ditungsten carbide (Pbcn), substitutional Cr impurity at the W site, site fraction 1/16
functional: HISS
density of states within about 0.4 eV of the Fermi level: 0.379 states/eV per atom

Cu2HgSnSe3Te (Cm)
functional: r2SCAN+SOC
density of states within about 0.4 eV of the Fermi level: 0.118 states/eV per atom

LaRh3Ga2 (P6/mmm), neutral vacant Ga site, 36-atom supercell
functional: HSE06 hybrid DFT
density of states within about 0.4 eV of the Fermi level: 0.397 states/eV per atom

NiCu3Al2 (P3m1), substitutional Si impurity at the Al site (site 3 of 4), doped with 6.25% silicon
functional: r2SCAN meta-GGA
remark: doubtful: the cells may be in different spin or electronic states, so their differences needn't come from the stated change
density of states within about 0.4 eV of the Fermi level: 0.457 states/eV per atom
net spin moment of the cell: 1.923 μB

Sn5Ge5Si2 (Pm), substitutional C impurity at the Ge site (next to 2 Ge and 2 Sn), site fraction 1/10
functional: DFT (PBEsol)
density of states within about 0.4 eV of the Fermi level: 0.154 states/eV per atom

HfTa3V4C8 (Pm), substitutional W impurity at the vanadium site (site 2 of 4), site fraction 1/8
functional: HISS
density of states within about 0.4 eV of the Fermi level: 0.291 states/eV per atom

HfZrCN (P4mm), substitutional Nb impurity at the Zr site (next to 2 C and 4 N), site fraction 1/12
functional: r2SCAN+SOC
density of states within about 0.4 eV of the Fermi level: 0.228 states/eV per atom

TaTi9Rh6 (P4/mmm), pair arrangement: intermediate
functional: r2SCAN+SOC
density of states within about 0.4 eV of the Fermi level: 0.831 states/eV per atom